* Y4Hf4ON7 (R3m), no spin: DFT-r2SCAN density 9.56 g/cm³, cohesive energy 6.97 eV/atom, states at Fermi level 0.217 per eV per atom
* Bi3IrO7 (No. 63): DFT-r2SCAN volume 14.0 Å³/atom
* C2Nb2V (No. 166): DFT-r2SCAN density 7.21 g/cm³, energy above competing phases 89 meV/atom, cohesive energy 7.11 eV/atom, states at Fermi level 0.38 per eV per atom
* ordered BeSiAs1.5P0.5 (No. 5): G0W0 with spin-orbit coupling computed band gap 1.81 eV
* Cd4O9Ta2 (No. 165): DFT-HSE06 volume 13.0 Å³/atom
* Cu8MnAl7O16 (C2/m): Slack's formula on r2SCAN's elastic constants lattice thermal conductivity at 300 K by Slack's formula 4.1 W/(m K)
* InSe6Y4 (No. 63): r2SCAN+rVV10 shear modulus 25 GPa, Young's modulus 64 GPa
* Ag2GeTe4Zn (No. 82), neutral V_Te defect: r2SCAN+rVV10 change of the net moment by a vacancy 0.00 μB